First-principles data

r2SCAN run on InGaZnO4 in a low-density amorphous state at 4.75 g/cm³, Ga atom (neighbours O at 1.84, 1.88 and 1.92 Å; H at 1.53 Å; nearest metal In at 2.99 Å; 1.53 Å from the defect) at an O vacancy holding one H (charge -1; as H on metal; the missing O was bonded to 1 In, 1 Ga and 1 Zn; nearest metals In at 2.0 Å, Zn at 2.0 Å, Ga at 2.0 Å, Ga at 3.0 Å and Zn at 3.7 Å) (remark: such values missed their lab check; a learned potential made the glass; it may ionize in a larger cell; metals trap two of the electrons, and in HSE06 such forms are almost never as stable as charge +1) finished: ⁷¹Ga QCC (C_Q) = -30.3 MHz, EFG tensor asymmetry = 0.26